Simulation summary

Task: estimate the PBEsol result for RhAuO2 (P63/mmc).
Answer: lowest ω_opt(Γ) (< 0 if imaginary) 44.47 cm^-1

Q: What does PBEsol give for CoVGe (P4/nmm)?
A: The lowest ω_opt(Γ) (< 0 if imaginary) is 118.6 cm^-1.

Task: estimate the rVV10 result for MnGeCl4 (C2/m).
Answer: lowest ω_opt(Γ) (< 0 if imaginary) 63.57 cm^-1

Q: What does MACE-MPA-0 (machine-learned potential) give for IrZrSr2O6 (C2/m)?
A: The lowest ω_opt(Γ) (< 0 if imaginary) is 58.30 cm^-1.

Q: What does rVV10 give for ZrTaSe2Te2 (P-3m1)?
A: The lowest ω_opt(Γ) (< 0 if imaginary) is 25.08 cm^-1.

Task: estimate the PET-OMAD-S (machine-learned potential) result for Bi2AlGa (Pmm2).
Answer: lowest ω_opt(Γ) (< 0 if imaginary) 27.34 cm^-1

Task: estimate the PBEsol result for Zn4STe3 (P3m1).
Answer: lowest ω_opt(Γ) (< 0 if imaginary) 33.35 cm^-1

Q: What does HSE06 give for RuNb2 (P-3m1)?
A: The lowest ω_opt(Γ) (< 0 if imaginary) is 183.7 cm^-1.